When monoclinic CaMnO₂ (C2/c) is calculated with r2SCAN+U, the net spin moment is 0.00 Bohr magnetons per atom.

When orthorhombic SiPN₃ (Pna2₁) is calculated with r²SCAN, the enthalpy of formation is -0.81 eV/atom.

We ran PBE on tetragonal MgGa (I4₁/a) and found that its modulus of rigidity is 17 GPa and its Young's modulus is 45 GPa.

When cubic RhSbTe (P2₁3) is calculated with r2SCAN+rVV10, the D_calc is 8.83 g/cm3 and the E_coh per atom is 4.28 eV/atom. In experiments on RhSbTe (pyrite type), the density is 8.96 g/cm³ (298 K, X-ray density).

When monoclinic HgMn₃O₆ (P2/m) is calculated with r2SCAN+U, the enthalpy of formation is -1.59 eV/atom.

We ran r²SCAN on monoclinic CuHAsO₄ (Pc) and found that its enthalpy of formation is -1.05 eV/atom.

We ran r²SCAN on monoclinic RbAg₃S₂ (C2/m) and found that its net spin moment is 0.00 Bohr magnetons per atom.

When K2RhO2 (Immm) is calculated with r2SCAN+rVV10 (remark: the magnetic order is undecided), the largest atomic magnetic moment is 0.55 μ_B, the saturation magnetization is 0.15 T, the abs((N_↑ − N_↓)/(N_↑ + N_↓)) at E_F is 100 % and the magnetic energy difference ΔE = E_other − E_FM (lowest-energy other order) is 1 meV per magnetic atom.

When orthorhombic Ba₄Cu₂ZnMoO₁₀ (Fmm2) is calculated with r²SCAN, the volume is 14.8 Å^3/atom.

When LaMoZn12 (Fm-3c) is calculated with r²SCAN, the calculated band gap is 0.00 eV.

We ran r²SCAN on pseudo-hollandite TlCr₅S₈ and found that its volume is 18.5 Å^3/atom.

We ran r²SCAN on the (001) surface of tetragonal Mo2B (I4/mcm) and found that its E_surf is 3.04 J m-2.